harmonic transition-state theory on optB88-vdW//rev-vdW-DF2 predicts that the reaction CH3C(C)C(CH3)CO* + O* → CH2C(C)C(CH3)CO* + OH* on Ru(10-15) (remark: the same calculation in rev-vdW-DF2 missed its lab check on barriers) has a log10(kf/s⁻¹) at 200 °C, per site at unit coverages of 1.2, a log10(kf/s⁻¹) at 300 °C, per site at unit coverages of 3.1, a log10(kf/s⁻¹) at 400 °C, per site at unit coverages of 4.5 and a log₁₀(k_−1/s⁻¹), reverse step, per site with θ = 1 for each reacting adsorbate, T = 300 °C of 2.2.
harmonic transition-state theory on RPBE//rev-vdW-DF2 gives the CHCHO + O → CCHO + OH reaction with all species adsorbed on Mo(321) a log10(kf/s⁻¹) at 200 °C, per site at unit coverages of 0.4, a log10(kf/s⁻¹) at 300 °C, per site at unit coverages of 2.6, a log10(kf/s⁻¹) at 400 °C, per site at unit coverages of 4.1 and a log₁₀(k_−1/s⁻¹), reverse step, per site with θ = 1 for each reacting adsorbate, T = 300 °C of 3.4.